Task: estimate the DFT (r2SCAN) result for CsRbScAgF6 (space group R3).
Answer: bulk modulus 51 GPa